SrCrN2 in P2_1/c / r²SCAN / electron DOS effective mass 5.1 m_e / conduction band effective density of states Nc at room temperature 2.9e+20 cm^-3 / ΔE to next CB (same spin) 0.00 eV / hole mass 2.1 m_e / density of states effective mass of holes 5.4 m_e / effective density of states for holes at room temperature 3.2e+20 cm^-3
Na2AgPbF8 in Cmmm / r²SCAN / electron DOS effective mass 22 m_e / conduction band effective density of states Nc at room temperature 2.5e+21 cm^-3 / ΔE to next CB (same spin) 0.98 eV / hole mass 40 m_e / density of states effective mass of holes 19 m_e / effective density of states for holes at room temperature 2.1e+21 cm^-3
AcAlTeO6 in P-31c / r²SCAN / electron DOS effective mass 0.53 m_e / conduction band effective density of states Nc at room temperature 9.6e+18 cm^-3 / energy of the next conduction band above the lowest one 0.49 eV / hole mass 3.1 m_e / density of states effective mass of holes 12 m_e / effective density of states for holes at room temperature 1.1e+21 cm^-3
C2H8N2 in P2_1/c / r2SCAN+rVV10 / electron DOS effective mass 0.74 m_e / conduction band effective density of states Nc at room temperature 1.6e+19 cm^-3 / energy of the next conduction band above the lowest one 0.91 eV / hole mass 2.3 m_e / density of states effective mass of holes 3.6 m_e / effective density of states for holes at room temperature 1.7e+20 cm^-3